First-principles data

Sr4Se2BrCl3 [#8] was studied in DFT-r2SCAN, where its average nearest-neighbor distance at the 6-coordinate Se site equals 3.168 angstrom.